Simulation summary

HSE06 gives SrRu₂GeP (space group I4mm) a density of states within about 0.4 eV of the Fermi level of 0.351 states/eV per atom.
rev-vdW-DF2 gives Se substituting for O (4-fold site) in Ca5Ir3O12 (space group P-62m) (1 in 24) a density of states within about 0.4 eV of the Fermi level of 0.574 states/eV per atom.
HSE06 predicts that Ta substituting for Nb in NbMo5 (space group C2/m) (1 in 6) has a density of states within about 0.4 eV of the Fermi level of 0.441 states/eV per atom.
r2SCAN predicts that a neutral Ge-on-Fe antisite (site 4 of 6) in MnFe14Ge (space group Cmmm) (32-atom cell) has a density of states within about 0.4 eV of the Fermi level of 0.632 states/eV per atom, a spin polarisation near the Fermi level of -36.60 %, a net spin moment of the cell of 75.34 μB and a largest spin moment on one atom of 3.079 μB.